Calculated properties

When SiH₄* ⟶ SiH₃* + H* on a 10.1 nm⁻² F-precovered, Si-terminated PtSi(011) surface (b < a < c) (supercell area of 1.58 nm²) is calculated with rev-vdW-DF2 (remark: the layer has a lower arrangement that the search missed; the surface itself rearranges; counts from the reactant's rearranged layer; the top may be too high, as its layer is in a higher form than the reactant's; may include a further rebuilding of the surface; the barrier may be too low, as DFT didn't follow the whole path), the breaking Si-H bond distance at the TS is 2.03 Å, the modulus of the imaginary harmonic frequency of the transition structure on a rigid slab is 395 cm^-1, the Q_ads^TS (Bader, net) is 0.39 e and the ZPE(TS) − ZPE(reactant state) is 0.00 eV.
We ran optB86b-vdW on an antiparallel bilayer of CdI2 sliding from AbC AcB to AbC BaC stacking (sites lettered from the bottom, anions in capitals) (remark: not checked against measurements) and found that its lattice constant (fixed at the monolayer value) is 4.231 Å, its change in the electrostatic potential discontinuity, top-side minus bottom-side vacuum is -14.3 mV, its half the magnitude of the change in 2D out-of-plane polarization on switching is 0.063 pC/m, its 2D elastic stiffness c11 (single layer) is 28.1 N/m and its 2D elastic stiffness c12 (single layer) is 9.1 N/m.
When a Tc dopant on a Zr site (Tc_Zr) in monoclinic zirconia [No. 14] (q = +3) is calculated with r²SCAN (remark: such values missed their lab check, which had only other elements), the Zr 3d binding energy shift relative to defect-free bulk in the initial-state approximation (single atom 3.4 Å from the defect centre) is 0.64 eV, the ΔEB(Zr 3d) relative to the perfect crystal (initial state, mean of 2 atoms 3.5 Å from the defect centre, 3rd highest value among 3 kinds of site there) is 0.47 eV, the initial-state Zr 3d core-level shift (ΔBE) from pristine bulk for one atom in the shell 3.5 Å from the defect center, ranked 2nd of the shell's 3 site classes by decreasing value is 0.53 eV, the initial-state Zr 3d core-level binding-energy shift relative to the perfect crystal (single atom 3.5 Å from the defect center, highest value among 3 inequivalent sites at that distance) is 0.59 eV, the initial-state Zr 3d BE shift vs. pristine bulk (one atom at 3.6 Å from the defect center, lower-valued of 2 distinct environments there) is 0.39 eV and the initial-state Zr 3d core-level binding energy shift relative to the pristine crystal for an atom 3.6 Å from the defect center (higher value of 2 inequivalent site types at that distance) is 0.49 eV.
We ran harmonic transition-state theory on optB88-vdW//rev-vdW-DF2 on Ni(PF₃)₄* decomposition to Ni(PF₃)₃* + PF₃* on an Ni-terminated δ-Ni₂Si(100) slab with axes labelled so that b < a < c (remark: the same calculation in rev-vdW-DF2 missed its lab check on barriers; the barrier may be too low, as DFT didn't follow the whole path; no saddle, as the path falls straight to the products; a reactant or product has no intact minimum) and found that its log10 of the reaction probability per gas-surface collision at 300 °C is -0.2.